First-principles data

[HSE06] Mg2Zn3O5 in #166: computed E_gap = 3.90 eV; vs experiment: Zn0.6Mg0.4O (alloy, wurtzite, P63mc): optical gap 4.35 eV (film, 298 K, approximate, excitonic absorption edge, barrier layers, optical transmittance)
[HSE06+D3(BJ)] ZrSn2S3Se3 in P3m1, +1.5% uniaxial strain along [11-20], other dimensions held: computed E_gap = 1.26 eV